First-principles data

formula & symmetry & case & theory & remark & result \\
\hline
strontium-doped HfO$_2$, antipolar orthorhombic phase (Pbca), 6.25% of cation sites doped, 3.12% of oxygen sites vacant as compensation & - & clamped to the polar phase's (111) plane at +2% biaxial strain, in its own lowest orientation, one quasi-random Hf30Sr2O62 cell & r²SCAN+rVV10 & - & V/N$_{cation}$ 34.34 Å^3; σ$_{in}$-plane, mean (+ tensile, − compressive) 6.6 GPa \\
periodic bulk crystal of ZnF$_2$ & P42/mnm & etch reaction ZnF2(s) + 2 NMe3(g) → ZnF2(NMe3)2(g) & ωB97M-V//r²SCAN+rVV10 & only r2SCAN+rVV10 has a lab check's verdict & ΔE$_{rxn}$ per atom removed (overall reaction) 0.60 eV \\
the reaction Si3H8* + Cl* → SiH3SiH2SiH2* + HCl* on Ni-terminated δ-Ni2Si(100) (axes b < a < c) precovered with 5.7 Cl per nm² & - & 1.05 nm² cell & harmonic transition-state theory on rev-vdW-DF2 & this method missed its lab check on clean surfaces' barriers; an adsorbed state may be short-lived; an adsorbate has partly split; the barrier may be too high, as the path starts above the reactants' lowest state; the layer rearranges into a higher form than its reference, and a lower one may exist; close to its periodic image, so may depend on the cell's size & log10 k$_b$ (s⁻¹ per site, unit coverages) at 300 °C -1.2 \\
amorphous In-Zn mixed oxide with a molar In-to-Zn ratio of 5:1 & - & O atom (bonded to 4 In; 3.40 Å from the defect) at an O vacancy with one H 4.1 Å away (charge +1; as H on metal; the missing O was bonded to 4 In; the metals nearest to the vacant site are In at 2.2 Å, In at 2.3 Å, In at 2.5 Å, In at 2.7 Å and Zn at 2.9 Å) & r2SCAN & not checked against measurements; a learned potential made the glass; without the cell's charged background, about 0.2 eV higher per unit of positive charge; with the core hole its sign may differ & initial-state O 1s binding energy relative to the average for oxygen in the defect-free film -0.01 eV; initial-state O 1s core-level binding energy shift relative to the same atom in the defect-free structure -0.07 eV \\
ζ-niobium pentoxide & - & substitutional B on the O site, on the 8f site with 2 Nb neighbours at a mean 1.94 Å, with the pure elements as reservoirs & HSE06 & a lower state may be missing; an unsure finite-size correction; not checked against measurements & defect formation energy E^f for a mid-gap Fermi level -2.86 eV; favored charge state for the Fermi level at the gap center 5 e; defect formation energy ΔH$_D$,q (q = +5, E$_F$ = E$_V$) -13.07 eV \\
tungsten (110) (clean starting surface, added fluorine coverage 7.1 nm⁻²) & - & recoil ejection of WF from the surface, kick along the outward normal to the group WF as a whole with ligands that it shared with its neighbours, which has 10 W-W, 1 W-F and 1 F-W bonds to the surface and whose W lies 1.55 Å below the highest atom, 0.85 nm² cell at 0 K, one trajectory after a recoil of 11.99 eV & r²SCAN molecular dynamics & - & atomic-sphere magnetic moment of the WF group at t = 180.44 fs 3.71 μ_B; atomic-sphere magnetic moment of the WF group at t = 249.09 fs 3.86 μ_B \\
gas-phase reaction Si(NH$_2$)(OCH$_3$)$_3$ + NH$_3$ → Si(NH$_2$)$_2$(OCH$_3$)$_2$ + CH$_3$OH & - & - & ωB97X-D3(BJ) & - & Si–O bond distance (reacting bond, first reactant) 1.63 angstrom; Si–O Mayer bond order in the first reactant (reacting bond) 1.22; q$_{Hirshfeld}$(Si) in the first reactant 0.53 e; H–N bond length (reacting bond, second reactant) 1.01 angstrom; MBO of the reacting H–N bond in reactant 2 1.00 \\
surface-hydroxylated m-ZrO$_2$($\bar{1}$11) (4.5 OH_br/nm²) & - & Cl atom (in Cl2Hf; bonded to Hf) of the adsorbed product of the step O-H* + O-HfCl3* → (O)2HfCl2* + HCl (earlier: HfCl4 binds at O-H and loses Cl as HCl), coverage 0.75 per nm² & r²SCAN+rVV10 & the product may have lower forms & Cl–Hf bond length 2.36 angstrom; height z (z = 0 at the top heavy atom of the adsorbate-free surface) 3.1 angstrom \\